Computed values

gas-phase dissociative electron attachment e⁻ + Zn(nPr) → Zn + nPr⁻ / B2GP-PLYP-D3(BJ)//ωB97X-D3(BJ) (remark: not checked against measurements) / minimum energy thermochemically required for the reaction at 0 K: 0.61 eV
gas-phase dissociative electron attachment e⁻ + Al(OiPr) → Al + OiPr⁻ / CCSD(T)//ωB97X-D3(BJ) (remark: not checked against measurements) / minimum energy thermochemically required for the reaction at 0 K: 3.33 eV